Task: estimate the r2SCAN+rVV10 result for N2H3I3 (P21/m).
Answer: hole effective mass along b 0.42 m0, hole effective mass at 10° from [10$\bar{1}$] 0.85 m0 and hole effective mass at 17° from [101] 1.1 m0

Q: What does r2SCAN+rVV10 give for Ca6AsP2I3 (C2/m)?
A: The hole effective mass along b is 1.7 m0, the hole mass along the a-axis is 1.7 m0 and the effective mass of holes along c* is 2.6 m0.

Task: estimate the r2SCAN result for BaPtO2 (Cmcm).
Answer: m$_h$* (∥ c) 0.28 m0

Task: estimate the r2SCAN result for Tl3NbO4 (Imm2).
Answer: hole effective mass along b 0.73 m0, hole mass along the a-axis 1.4 m0 and m$_h$* (∥ c) 1.5 m0

Task: estimate the r2SCAN+U result for monoclinic La$_2$CoPtO$_6$ (P2$_1$/c, No. 14).
Answer: effective hole mass along a direction tilted 15° from the normal to the a–b plane 1.4 m0, hole effective mass along b 3.1 m0 and m* of holes at 15° from the a-axis 3.4 m0

Task: estimate the r2SCAN result for KBi(SO4)Cl2 (P212121).
Answer: m$_h$* (∥ c) 2.7 m0, hole effective mass along b 4.1 m0 and hole mass along the a-axis 7.5 m0

Task: estimate the r2SCAN+rVV10 result for monoclinic C$_{13}$H$_9$BrF$_5$N (Pc, No. 7).
Answer: m$_h$* (∥ c) 17 m0 and hole effective mass along b 22 m0

Q: What does r2SCAN give for monoclinic Na$_2$RuH$_2$F$_8$ (C2/m, No. 12)?
A: The hole effective mass along b is 35 m0 and the hole mass along the a-axis is 47 m0.